Simulation summary

Compound  Space group  Method  Result
ordered Mg$_{4.5}$Zn$_{0.5}$In  P4/mmm  r2SCAN  NN Mg–Mg separation 3.03 Å; minimum magnesium–zinc bond distance d$_{min}$ 3.03 Å; minimum magnesium–indium bond distance d$_{min}$ 3.12 Å
AuI$_3$Tl  C2/m  r2SCAN+rVV10  minimum gold–iodine bond distance d$_{min}$ 2.60 Å; minimum thallium–iodine bond distance d$_{min}$ 3.45 Å
La6CuSn2  P-62m  r2SCAN  minimum lanthanum–copper bond distance d$_{min}$ 2.96 Å; minimum lanthanum–tin bond distance d$_{min}$ 3.40 Å
Ba2Pd3AuSb4  P-4m2  r2SCAN+rVV10  minimum palladium–antimony bond distance d$_{min}$ 2.69 Å; minimum gold–antimony bond distance d$_{min}$ 2.77 Å; minimum barium–palladium bond distance d$_{min}$ 3.56 Å
B$_6$H$_{10}$  Cmc2$_1$  r2SCAN+rVV10  minimum boron–hydrogen bond distance d$_{min}$ 1.18 Å
Na3Cu2IrO6  C2/m  r2SCAN+U  minimum iridium–oxygen bond distance d$_{min}$ 1.96 Å; minimum copper–oxygen bond distance d$_{min}$ 2.01 Å; minimum sodium–oxygen bond distance d$_{min}$ 2.31 Å
C$_3$Co$_3$Nb$_2$V$_4$  C2/c  r2SCAN  minimum vanadium–carbon bond distance d$_{min}$ 1.97 Å; minimum niobium–carbon bond distance d$_{min}$ 2.23 Å; minimum vanadium–cobalt bond distance d$_{min}$ 2.49 Å
Co$_4$Ga$_3$Zr  R$\bar{3}$m  r2SCAN  minimum cobalt–gallium bond distance d$_{min}$ 2.45 Å; minimum zirconium–cobalt bond distance d$_{min}$ 2.59 Å
SrCuBi2  P4/nmm  r2SCAN+rVV10  minimum copper–bismuth bond distance d$_{min}$ 2.71 Å; NN Bi–Bi separation 3.24 Å; minimum strontium–copper bond distance d$_{min}$ 3.40 Å
LaPdSr$_2$  Cmcm  r2SCAN  minimum lanthanum–palladium bond distance d$_{min}$ 2.82 Å; minimum strontium–palladium bond distance d$_{min}$ 3.28 Å
FeGeO$_4$Zn  P4$_1$22  r2SCAN+U  minimum germanium–oxygen bond distance d$_{min}$ 1.78 Å; minimum zinc–oxygen bond distance d$_{min}$ 2.10 Å; minimum iron–oxygen bond distance d$_{min}$ 2.12 Å
Al$_3$Cu$_2$FeSc$_2$Zr  Amm2  r2SCAN  minimum copper–aluminum bond distance d$_{min}$ 2.49 Å; minimum iron–aluminum bond distance d$_{min}$ 2.54 Å; minimum scandium–iron bond distance d$_{min}$ 2.70 Å; minimum zirconium–iron bond distance d$_{min}$ 2.71 Å
CrMo$_4$Ta$_3$  P4/mmm  r2SCAN  minimum molybdenum–chromium bond distance d$_{min}$ 2.67 Å; minimum tantalum–molybdenum bond distance d$_{min}$ 2.75 Å
Ba$_2$BiMnTe$_5$  Cmc2$_1$  r2SCAN+rVV10  minimum manganese–tellurium bond distance d$_{min}$ 2.64 Å; minimum bismuth–tellurium bond distance d$_{min}$ 2.95 Å; minimum barium–tellurium bond distance d$_{min}$ 3.46 Å
NbPd$_2$Zn  P4/mmm  r2SCAN  minimum palladium–zinc bond distance d$_{min}$ 2.64 Å; minimum niobium–palladium bond distance d$_{min}$ 2.84 Å
PdRh$_4$Ru  P4/mmm  r2SCAN  minimum ruthenium–rhodium bond distance d$_{min}$ 2.67 Å; NN Pd–Pd separation 2.69 Å; NN Rh–Rh separation 2.69 Å